First-principles data

crystal  space group  system  method  remark  result
Ba₂PtSi₃  Fmmm  H in an interstitial position  r²SCAN  -  binding energy (BE) of one additional H atom 0.13 eV; volume change on inserting one H atom 1.2 Å³; change in total magnetization of the cell upon insertion of one H atom 0.00 μB
Cu₂InPd₈  C2/m  H in an interstitial position  r²SCAN  -  binding energy (BE) of one additional H atom 0.14 eV; volume change on inserting one H atom 2.5 Å³; change in total magnetization of the cell upon insertion of one H atom 0.00 μB
HfN₄Sc₅  C2/m  H in an interstitial position  r²SCAN  -  binding energy (BE) of one additional H atom 0.74 eV; volume change on inserting one H atom -0.9 Å³; change in total magnetization of the cell upon insertion of one H atom 0.00 μB
β-Ga₂Se₃  Cc  H in an interstitial position  rev-vdW-DF2  in a cell of 10 atoms, may include the filling of a band  binding energy (BE) of one additional H atom -1.08 eV
Bi₂CaTl  P4/mmm  H in an interstitial position  r²SCAN  -  binding energy (BE) of one additional H atom -0.83 eV; volume change on inserting one H atom 6.8 Å³; change in total magnetization of the cell upon insertion of one H atom 0.00 μB
Hf₃NZr  Cm  H in an interstitial position  r²SCAN  -  binding energy (BE) of one additional H atom 0.86 eV; volume change on inserting one H atom 1.5 Å³; change in total magnetization of the cell upon insertion of one H atom 0.00 μB
Fe₄Pt  I4/m  H in an interstitial position  r²SCAN  -  binding energy (BE) of one additional H atom -0.40 eV; volume change on inserting one H atom 2.5 Å³; change in total magnetization of the cell upon insertion of one H atom -0.36 μB; net magnetic moment reduction caused by one added H atom 0.36 μB
zinc-blende CdS  F-43m  H in an interstitial position  r²SCAN  -  binding energy (BE) of one additional H atom -1.85 eV; volume change on inserting one H atom 20.7 Å³; change in total magnetization of the cell upon insertion of one H atom 0.00 μB
Rh₄TaZn₃  P4/mmm  H in an interstitial position  r²SCAN  -  binding energy (BE) of one additional H atom -0.55 eV; volume change on inserting one H atom 3.4 Å³; change in total magnetization of the cell upon insertion of one H atom 0.00 μB
C49 HfSi2  Cmcm  interstitial H  r²SCAN  -  binding energy (BE) of one additional H atom -1.12 eV; volume change on inserting one H atom 3.0 Å³; change in total magnetization of the cell upon insertion of one H atom 0.00 μB
FeGa  R-3m  H in an interstitial position  r²SCAN  -  binding energy (BE) of one additional H atom -0.58 eV; volume change on inserting one H atom 2.1 Å³; change in total magnetization of the cell upon insertion of one H atom -0.84 μB; net magnetic moment reduction caused by one added H atom 0.84 μB
BPd₅  P2₁/c  H in an interstitial position  r²SCAN  -  binding energy (BE) of one additional H atom 0.10 eV; volume change on inserting one H atom 3.8 Å³; change in total magnetization of the cell upon insertion of one H atom 0.00 μB
As₂Mn₂Ra  I4/mmm  H in an interstitial position  r²SCAN  -  binding energy (BE) of one additional H atom -0.86 eV; volume change on inserting one H atom 1.1 Å³; change in total magnetization of the cell upon insertion of one H atom 1 μB
NZr₆  P-31m  H in an interstitial position  r²SCAN  -  binding energy (BE) of one additional H atom 0.86 eV; volume change on inserting one H atom 2.2 Å³; change in total magnetization of the cell upon insertion of one H atom 0.00 μB
Ca₃GaPt₃  Cmcm  H in an interstitial position  r²SCAN  -  binding energy (BE) of one additional H atom 0.46 eV; volume change on inserting one H atom 2.8 Å³; change in total magnetization of the cell upon insertion of one H atom 0.00 μB
Hf₂N₃Ti  I4/mmm  H in an interstitial position  r²SCAN  -  binding energy (BE) of one additional H atom -1.66 eV; volume change on inserting one H atom 3.1 Å³; change in total magnetization of the cell upon insertion of one H atom 0.00 μB
CoNi₇Si₈  P-1  H in an interstitial position  r²SCAN  -  binding energy (BE) of one additional H atom -0.79 eV; volume change on inserting one H atom 2.7 Å³; change in total magnetization of the cell upon insertion of one H atom 0.00 μB
Co2AlSi2  P-3m1  interstitial H  r²SCAN  -  binding energy (BE) of one additional H atom -0.66 eV; volume change on inserting one H atom 2.3 Å³; change in total magnetization of the cell upon insertion of one H atom 0.00 μB
AlC₃Ta₄ MAX phase  -  H in an interstitial position  r²SCAN  -  binding energy (BE) of one additional H atom -0.64 eV; volume change on inserting one H atom 0.9 Å³; change in total magnetization of the cell upon insertion of one H atom 0.00 μB
C₄NbTi₅  C2/m  H in an interstitial position  r²SCAN  -  binding energy (BE) of one additional H atom 0.85 eV; volume change on inserting one H atom -0.1 Å³; change in total magnetization of the cell upon insertion of one H atom -0.19 μB
PdTbTl  P-62m  H in an interstitial position  r²SCAN  4f moments left out  binding energy (BE) of one additional H atom 0.40 eV; volume change on inserting one H atom 3.5 Å³; change in total magnetization of the cell upon insertion of one H atom 0.00 μB
N₈Sc₃Zr₅  R-3m  H in an interstitial position  r²SCAN  -  binding energy (BE) of one additional H atom -1.52 eV; volume change on inserting one H atom 2.8 Å³; change in total magnetization of the cell upon insertion of one H atom 0.00 μB
InNSc₂  P6₃/mmc  H in an interstitial position  r²SCAN  -  binding energy (BE) of one additional H atom 0.27 eV; volume change on inserting one H atom 2.3 Å³; change in total magnetization of the cell upon insertion of one H atom 0.00 μB
La₂Mg₃Sn₄  Cmce  H in an interstitial position  r²SCAN  -  binding energy (BE) of one additional H atom -0.01 eV; volume change on inserting one H atom 3.8 Å³; change in total magnetization of the cell upon insertion of one H atom 0.00 μB